Calculated properties

r²SCAN run on an O vacancy near the interface of amorphous ZrO2 on amorphous Al2O3, 0.1 Å into the amorphous Al2O3 from interface 1 (remark: one site in one model; the glass itself may hold the carrier; includes a wider rearrangement of the stack; a lower structure may be missing; the same calculation in HSE06 missed its lab check) finished: ε(+2/0) − E_VBM, a-ZrO2 = 3.32 eV